Simulation summary

pyrochlore lutetium dititanate, +1% biaxial strain parallel to (001); PET-OMat-S (machine-learned potential); energy relative to the unstrained cell: 2.765 meV/atom; mean in-plane stress, positive in tension: 3.808 GPa